Computed values

Within PET-OMat-S (machine-learned potential), a sheet of SnVSe4 (uniaxial strain ε_xx = +2%, x ∥ shortest lattice vector) is found to have a ΔE vs. the undeformed cell of 2.001 meV per atom and a uniaxial stress (tension positive) of 0.789 N/m.
Within DFT (LDA), Ca6CoPdTi2O12 (space group R32) (remark: doubtful: it includes the strain energy of another functional's geometry) is found to have an E_form of -2.91 eV per atom.